Na2PdF in R-3m | GGA-PBEsol | ρ(300 K) for 8 nm × 8 nm wire 18.9 μΩ·cm
CaZn₂ in No. 74 | GGA-PBEsol | ρ(300 K) for 8 nm × 8 nm wire 35.0 μΩ·cm
ScPtZn in No. 63 | GGA-PBEsol | ρ(300 K) for 8 nm × 8 nm wire 18.5 μΩ·cm
Pd5InGe in P4/mmm | GGA-PBEsol | ρ(300 K) for 8 nm × 8 nm wire 20.0 μΩ·cm
LaOs₂Si₂ in No. 139 | GGA-PBEsol | ρ(300 K) for 8 nm × 8 nm wire 19.7 μΩ·cm
SrPd₃Be₂ in No. 191 | GGA-PBEsol | ρ(300 K) for 8 nm × 8 nm wire 7.9 μΩ·cm
La₂AlSi in No. 38 | GGA-PBEsol | ρ(300 K) for 8 nm × 8 nm wire 60.3 μΩ·cm
Pt₅AlP in No. 123 | GGA-PBEsol | ρ(300 K) for 8 nm × 8 nm wire 46.8 μΩ·cm
Sc₂H₃ in No. 115 | GGA-PBEsol | ρ(300 K) for 8 nm × 8 nm wire 43.7 μΩ·cm | density × phonon-limited electrical resistivity at 300 K 76.6 μΩ cm g/cm³
ScGaAl2 in P4/mmm | GGA-PBEsol | ρ(300 K) for 8 nm × 8 nm wire 23.9 μΩ·cm
Ba₂GaSi₃ in No. 156 | GGA-PBEsol | ρ(300 K) for 8 nm × 8 nm wire 61.2 μΩ·cm
CsZn₂Sb₂ in No. 139 | GGA-PBEsol | ρ(300 K) for 8 nm × 8 nm wire 38.2 μΩ·cm
NaRh₂As₂ in No. 139 | GGA-PBEsol | ρ(300 K) for 8 nm × 8 nm wire 57.9 μΩ·cm
LiMoN₂ in No. 160 | GGA-PBEsol | ρ(300 K) for 8 nm × 8 nm wire 99.5 μΩ·cm
BaCoRuSb2 in I-4m2 | GGA-PBEsol | ρ(300 K) for 8 nm × 8 nm wire 73.5 μΩ·cm
Na₂LiTl₂ in No. 139 | GGA-PBEsol | ρ(300 K) for 8 nm × 8 nm wire 22.4 μΩ·cm
CaIrH₃ in No. 221 | GGA-PBEsol | ρ(300 K) for 8 nm × 8 nm wire 4.4 μΩ·cm
LiLaSnSi in No. 63 | GGA-PBEsol | ρ(300 K) for 8 nm × 8 nm wire 34.9 μΩ·cm
PbThTe in No. 129 | GGA-PBEsol | ρ(300 K) for 8 nm × 8 nm wire 32.5 μΩ·cm
fluorite-type ScH₂ | GGA-PBEsol | ρ(300 K) for 8 nm × 8 nm wire 20.0 μΩ·cm | density × phonon-limited electrical resistivity at 300 K 32.0 μΩ cm g/cm³
Ti4AlGeC2 in P-6m2 | GGA-PBEsol | ρ(300 K) for 8 nm × 8 nm wire 25.2 μΩ·cm
CrB-type HfAl in Cmcm | GGA-PBEsol | ρ(300 K) for 8 nm × 8 nm wire 21.3 μΩ·cm
PtCuSn2 in P-3m1 | GGA-PBEsol | ρ(300 K) for 8 nm × 8 nm wire 20.8 μΩ·cm
LiPd in No. 166 | GGA-PBEsol | ρ(300 K) for 8 nm × 8 nm wire 7.8 μΩ·cm
KBi₂ in No. 227 | GGA-PBEsol | ρ(300 K) for 8 nm × 8 nm wire 46.5 μΩ·cm
ThPtSi in No. 109 | GGA-PBEsol | ρ(300 K) for 8 nm × 8 nm wire 95.3 μΩ·cm
TcRh in No. 166 | GGA-PBEsol | ρ(300 K) for 8 nm × 8 nm wire 14.4 μΩ·cm
ScH in No. 164 | GGA-PBEsol | ρ(300 K) for 8 nm × 8 nm wire 35.3 μΩ·cm
Li₂PdF in No. 166 | GGA-PBEsol | ρ(300 K) for 8 nm × 8 nm wire 10.6 μΩ·cm
LaZnAl₃ in No. 107 | GGA-PBEsol | ρ(300 K) for 8 nm × 8 nm wire 54.4 μΩ·cm
Ca₂MgPd₂ in No. 71 | GGA-PBEsol | ρ(300 K) for 8 nm × 8 nm wire 17.2 μΩ·cm
Pt2Al3 in P-3m1 | GGA-PBEsol | ρ(300 K) for 8 nm × 8 nm wire 20.9 μΩ·cm